Ge dangling bond with three Ge back-bonds in the near-interface region of Ge(001) covered by SiO2, 0.7 Å into the Ge from interface 1, E_F at the Ge VBM (p-type limit), against H2 molecules / HISS (remark: one site in one model; not checked against measurements) / formation energy relative to the H-passivated site (q = +1): 1.26 eV / formation energy relative to the H-passivated site (q = 0): 0.93 eV / formation energy relative to the H-passivated site (q = -1): 1.16 eV